When CuAl (η2, C2/m) is measured, the formation enthalpy is -39.9 kJ/mol, or -0.207 eV/atom. When CuAl (P4/mmm) is calculated with PET-OMat-S (machine-learned potential), the formation energy is -0.2 eV/atom.
When the tetragonal scheelite BiO$_{4}$V (001) surface (11.6 Å thin film) is calculated with DFT (PBEsol), the ionization energy is 7.2 eV.
Measurements on BaSi2 (Pnma) find a formation enthalpy of -36.6 kcal/mol (298 K). When BaSi2 (P6/mmm) is calculated with DFT (PBEsol), the formation energy is -0.4 eV/atom.
As measured, As2GeZn (chalcopyrite, I-42d) has an electron affinity of 4.2 eV. When the chalcopyrite As$_{2}$GeZn (110) surface (4.1 Å thin film) is calculated with optB86b-vdW, the electron affinity is 4.5 eV.
We ran DFT (PBEsol) on a neutral vacancy on the oxygen sublattice (4-fold site) in GaO$_{6}$Sr$_{2}$Ta (I4/m) (30-atom host supercell) and found that its calculated widest gap near the Fermi level is 2.206 eV and its calculated gap between filled and empty levels is 2.206 eV.
We ran r2SCAN+rVV10 on a sheet of BiS$_{4}$SbSn (R3m) (1 layer thick) (remark: doubtful) and found that its ionization energy is 6.1 eV.
We ran DFT (PBE) on the delta-Ni$_{3}$Ta (100) surface (6.4 Å thin film) and found that its surface energy is 2.2 J/m2.
When the AgIn$_{2}$NiPd (11$\bar{2}$0) surface (P3m1) (4.4 Å thin film) is calculated with PW91 (remark: doubtful: it includes the strain energy of another functional's geometry), the surface energy is 1.0 J/m2.
When silicon substituting for antimony (site 5 of 8) in ordered Sb$_{2}$Se$_{1.5}$Te$_{1.5}$ (Pm) (site fraction 1/16) is calculated with PBE+D3(BJ), the lattice constant a is 11.47 Å, the lattice constant b is 4.076 Å, the lattice constant c is 12.34 Å, the mean distance from the doped site to its 6 nearest neighbours is 2.829 Å and the change in volume per atom is -1.415 %.
We ran r2SCAN+D3(BJ) on a sheet of 3R-TaS2 (R3m) (1 layer) and found that its formation energy is -1.2 eV/atom.
We ran PET-OMat-S+D3(BJ) (machine-learned potential) on BrClN$_{2}$Ti$_{2}$ (R3m) and found that its shear modulus (Hill average) is 16.57 GPa, its Young's modulus (Hill average) is 44.99 GPa, its elastic constant C11 is 163.1 GPa, its elastic constant C12 is 69.11 GPa, its elastic constant C13 is 16.14 GPa and its elastic constant C33 is 49.60 GPa.
We ran r2SCAN+D4 on a sheet of AgBiClP (R3m) (1 layer thick) (remark: doubtful: it includes the strain energy of another functional's geometry) and found that its formation energy is -0.1 eV/atom.
We ran PW91 on Fe$_{4}$GeO$_{8}$Zn (F$\bar{4}$3m) and found that its density of states within about 0.4 eV of the Fermi level is 0.398 states/eV per atom, its spin polarisation near the Fermi level is -86.04 % and its largest spin moment on one atom is 3.839 μB.
Experimentally, bulk LaY (phase not stated) has a band gap of 0 eV (a metal, no gap). When the (11-20) surface of LaY (P3m1) (7.4 Å film) is calculated with vdW-DF2, the calculated band gap is 0.0 eV.
When ordered Ge$_{0.1}$Si$_{0.9}$ (Cm) is calculated with DFT (PBE), the lattice constant a is 12.88 Å, the lattice constant b is 3.885 Å and the lattice constant c is 9.512 Å.
When MgAlInTiN4 (P3m1) is calculated with rSCAN (remark: doubtful: it includes the strain energy of another functional's geometry), the energy of mixing from MgIn2TiN4 and MgAl2TiN4 in the P-6m2 structure is 26.49 meV/atom.